Computed values

Al3N2As (space group P3m1); DFT-PBE; near-Fermi-level density of states (DOS, window half-width ≈ 0.2 eV): 0.175 states/eV per atom